Computed values

* Mo5W2 in No. 166: EAM (force field) lowest zone-centre optic mode frequency (negative when imaginary) 149.9 cm^-1
* niobium nitride, (11-20) surface slab, ~9 Å thick, outermost Nb replaced by Al: DFT-PBE work function 3.43 eV
* InSb3Te6 in No. 8, ultrathin sheet, layer number N = 1: PBE+D3(BJ) mean nearest-neighbour distance 2.987 Å, vertical distance between the top and bottom atoms 7.359 Å, length of lattice vector a 4.250 Å, cell parameter along the b axis 7.294 Å
* BaTe3Ti in No. 194: MACE-MPA-0 (machine-learned potential) ΔHf -1.11 eV per atom
* TaNbO5 in Pmc21: DFT-r2SCAN bulk modulus B0 23 GPa
* (010)-oriented MgO2Sn surface in No. 11, 7.1 Å thick film: DFT-PBEsol mean nearest-neighbour distance 2.023 Å, film thickness (nucleus to nucleus) 5.303 Å, minimum nearest-neighbour distance 1.966 Å
* (001)-oriented Mo2Ta surface in No. 63, 9.0 Å thick film: DFT-PBEsol work function 4.60 eV
* Zr2CN in P4/nmm, neutral N vacancy, 32-atom cell: DFT-PBEsol density of states within about 0.4 eV of the Fermi energy 0.234 states/eV per atom